r2SCAN run on VCo3Ga2 in P4/mmm, (101) surface, 10.4 Å film finished: work function = 4.2 eV
r2SCAN+D3(BJ) run on (100)-oriented Zr4N3 surface in I4/mmm, no. 139, film 9.1 angstroms in thickness finished: work function = 2.7 eV